Simulation summary

r²SCAN+rVV10 gives the reaction O-H* + MoCl5 → O-MoCl4* + HCl at a full inhibitor layer of dichlorodimethylsilane (bound by SiMe2Cl2 + H* → SiC2H6Cl* + HCl; 2.8 per nm²) on amorphous SiO2 with 4.1 OH/nm² (slab cell with a surface area of 1.45 nm²) (remark: not checked against measurements; one patch of a glass that a learned potential made; the slab has a lower form) a transition-state energy referenced to the reactants at infinite separation of 0.74 eV, an activation barrier from the adsorbed state of 1.25 eV, a shift of the transition-state energy by the inhibitor, inhibited less uninhibited surface, each at its best site of 1.15 eV, a final-state energy with products adsorbed, relative to reactants at infinite separation of 0.37 eV and a net reaction energy with reactants and products at infinite separation of 0.18 eV.